Simulation summary

When AgHg2InS4 (Cm) is calculated with HSE, the computed band-gap energy is 0.69 eV.

When a L21 InAu2Ce(211) slab is calculated with GGA-PBEsol, the surface energy σ is 1.13 J m-2.

When a NiRbAsO4(0001) slab (R-3, rhombohedral) is calculated with r²SCAN+U, the surface energy σ is 0.14 J m-2.

We ran r²SCAN on an interstitial bromine atom in MoZr4C5 (R-3m, rhombohedral) and found that its change in total magnetization of the cell upon insertion of one Br atom is 0.00 μ_B.

We ran r²SCAN+rVV10 on an In3Te2(0001) slab (R-3m, rhombohedral) and found that its surface energy σ is 0.39 J m-2.

We ran r²SCAN on Ca47NiSn16O16 (Fmm2) and found that its volume per atom is 22.4 Å3/atom.

When the (111) surface of beta-MoB (Cmcm) (sites: 2) is calculated with RPA, on RPBE's structures, the RPA adsorption energy of CO is -1.08 eV.

We ran r²SCAN on Sr3Sc2O5Br2 (I4/mmm) and found that its calculated density is 4.59 g/cm3, its energy above the convex hull of competing phases is 1 meV atom⁻¹ and its cohesive energy is 5.78 eV atom⁻¹.

When a WScB3(131) slab (Cmcm, orthorhombic) is calculated with the study of adsorption in BEEF-vdW (on RPBE's structures), the BEEF-vdW error estimate for E_ads(O) is 0.26 eV.

When Ga2Co5Fe (P4/mmm, tetragonal) is calculated with r²SCAN, the largest atom-resolved magnetic moment is 3.05 μ_B, the magnetic polarization J is 1.37 T, the magnitude of the spin polarization at the Fermi level is 9 % and the energetic preference for ferromagnetism over the lowest-lying alternative ordering is 96 meV per magnetic atom.

When a Ruddlesden-Popper ZrBa2O4(001) slab is calculated with r²SCAN+rVV10, the H2O adsorption energy with the functional used in this calculation is -1.08 eV.

When a ThIn2Se3(10-2) slab (P2_1/m, monoclinic) is calculated with r²SCAN+rVV10, the surface energy σ is 0.15 J m-2.